Cl-terminated Si(100)-(2×1) (one Cl per dimer atom), surface Si atom (bonded to Cl and 2 Si, and to O of the adsorbate; 1.9 Å below the adsorbate-free surface's top heavy atom) beside reacted HCHO (inserted into a surface Si-Si bond), adsorbed at an areal density of 0.85/nm²
functional: r2SCAN on r2SCAN+rVV10 geometries
remark: other products may be lower
ground-state Bader charge of Si: 1.44 e
Si Bader charge (core-hole state, incl. hole charge): 0.64 e

4H-SiC, boron–sulfur complex (B(C)–S(C)), 4H polytype, charge -1, on the C site with 4 Si at 1.88 to 1.90 Å and the C site with 4 Si at 1.89 Å, atom: Si with 2 C at 1.85 to 1.86 Å, 1 B at 1.87 Å and 1 S at 2.18 Å, 1.9 Å from the defect
functional: DFT (r2SCAN)
ground-state Bader charge of Si: 2.51 e
defect-induced change in the Bader charge on silicon: -0.22 e

(2×1)-reconstructed Si0.5Ge0.5(100) with each dimer atom capped by a single Cl, surface Si atom (bonded to Si and 2 Ge, and to C of the adsorbate; 2.0 Å below the adsorbate-free surface's top heavy atom) beside reacted AlMe3 (split into C2H6AlCl (with Cl from the slab, on Cl) and CH3 (on Si)), adsorbed at an areal density of 0.82/nm²
functional: r2SCAN on r2SCAN+rVV10 geometries
remark: one random arrangement of the alloy; other products may be lower
ground-state Bader charge of Si: 1.10 e
Si Bader charge (core-hole state, incl. hole charge): -0.20 e

beta-Ga2O3, indium–silicon complex (In(Ga)–Si(Ga)), charge +1, on the Ga site with 6 O at 1.94 to 2.07 Å and the Ga site with 4 O at 1.84 to 1.87 Å, atom: Si with 4 O at 1.64 to 1.66 Å, part of the defect
functional: DFT (r2SCAN)
ground-state Bader charge of Si: 3.21 e